When the (211) surface of V$_{3}$Sn in #223 is calculated with r2SCAN, the surface energy is 1.9 J m⁻².
We ran r2SCAN on the (111) surface of Na$_{6}$Li$_{5}$Cu$_{3}$SnTe$_{9}$ in #20 (remark: perhaps lowered by a distortion) and found that its surface energy is 0.4 J m⁻².